Simulation summary

## RbSrRhF₆ (F4̄3m)
HSE06 results
computed E_gap: 4.71 eV

## Ba₂ScNbO₆ (Amm2), -4.5% (010) biaxial strain, out-of-plane dimension fixed
PET-OMat-S (machine-learned potential) results
energy difference ΔE with respect to the unstrained lattice: 61.45 meV per atom
direction-averaged in-plane stress σ_ip (positive for tension): -16.99 GPa

## Mn₄NiIr₃ (I4/mmm)
MACE-MPA-0 (machine-learned potential) results
lowest optical phonon frequency at Γ (imaginary shown as negative): 96.99 cm-1

## C₈H₂₀AsLiO₄ (C2/c), under 6 GPa
mTASK results
largest local magnetic moment (spin contribution): 0.841 Bohr magnetons

## Sb₃SeS (Cmcm)
r2SCAN results
remark: doubtful
density of states within about 0.2 eV of the Fermi energy: 0.290 states/eV per atom

## Co₈Fe₄AlSi₃ (Pm3̄m), +3% (001) biaxial strain, out-of-plane dimension fixed
r2SCAN results
density of states within about 0.4 eV of the Fermi energy: 0.212 states/eV per atom
spin polarisation in the vicinity of the Fermi level: 54.22 %
largest local magnetic moment (spin contribution): 3.084 Bohr magnetons

## MgLaNi2Ga2 (P-3m1)
PBEsol results
volume: 17.5 Å³/atom

## Ti6Al2C (Fm-3m)
LAK results
net magnetic moment μ: 0.25 Bohr magnetons per atom